Crystal; Symmetry; Functional; Remark; Highest-frequency Γ mode without LO–TO splitting [cm⁻¹]
cubic RbPbI3; Pm-3m; LDA; without LO-TO splitting; 104